LAK on r2SCAN geometries gives an O atom (bonded to 1 In and 2 Ga at 1.84 to 2.23 Å) in InGaZnO₄ (amorphous, quench rate = 270 K/ps) (defect-free, melt-quenched sample 1) (remark: such values missed their lab check; a learned potential made the glass) a quadrupole coupling C_Q of ¹⁷O of 4.48 MHz.